With HSE06, we obtain for a missing As atom with added H near the Al<sub>2</sub>O<sub>3</sub>-on-As-terminated-In<sub>0.5</sub>Ga<sub>0.5</sub>As(001) interface (at a depth of 1.1 Å in In<sub>0.5</sub>Ga<sub>0.5</sub>As, measured from interface 1 between its upper As-terminated (001) face and Al<sub>2</sub>O<sub>3</sub>) (remark: one site in one model; one charge is only metastable; this method missed its lab check) a +2/+1 trap level above the In<sub>0.5</sub>Ga<sub>0.5</sub>As valence band edge of 0.78 eV.